Calculated properties

Calculations on a (010)-oriented monoclinic Sc₆Ge₂PTe₃ surface [C2/m, no. 12] (11.8 Å thin film) with BEEF-vdW yield a density of states within about 0.2 eV of the Fermi level of 0.436 states/eV per atom.
With PET-MAD-S 1.6+D3(BJ) (machine-learned potential), we obtain for monoclinic W₂S₃Te [C2/m, no. 12] a lowest optical phonon at the zone centre (negative if imaginary) of 16.64 cm⁻¹.
Calculations on a neutral Ga-on-Sb antisite in Hf3Ti7Ga3Sb3 [P-62m] (32-atom cell) with HSE yield a density of states within about 0.4 eV of the Fermi level of 0.448 states/eV per atom.
Calculations on a (112̄0) slab of LaNiSi₂ (around 8 Å in thickness, indices relative to the ordered structure's axes) with GGA-PBEsol yield a work function of 3.68 eV.
Calculations on a (010)-oriented orthorhombic WMoGe₄ surface [Cmmm, no. 65] (4.1 Å thin film) with HSE yield a computed band gap of 0.00 eV.
Calculations on a neutral vacant tantalum site in hexagonal TaSnSe₂ [P6₃/mmc, no. 194] (supercell size: 32 atoms, reference: pure elements) with optB86b-vdW (remark: doubtful: it includes the strain energy of another functional's geometry) yield a defect formation energy of 3.58 eV.
Calculations on Sr2MnAsO6 [I4/m] with GGA-PBEsol yield a computed gap between filled and empty levels of 0.000 eV.
With HSE, we obtain for a (101̄0)-oriented hexagonal Sc₃Ru₂NiSn₃ surface [P6̄2m, no. 189] (6.4 Å thin film) a computed band gap of 0.00 eV.
Calculations on the (110) surface of Zr3Ni2Si4 [C2/m] (10.8 Å film) with HSE12s yield a density of states within about 0.2 eV of the Fermi level of 0.268 states/eV per atom.
Calculations on the (11-20) surface of Fe2PtNi [R-3m] (3.9 Å film) with HSE12s yield a computed band gap of 0.00 eV.
With HSE, we obtain for substitutional gallium on the arsenic site (8-fold site) in monoclinic tantalum diarsenide [C2/m, no. 12] (1 out of 32) a computed gap between filled and empty levels of 0.000 eV.
With GAM, we obtain for the (100) surface of NiAg2Zn5 [I4/mmm] (8.0 Å film) a work function of 4.00 eV.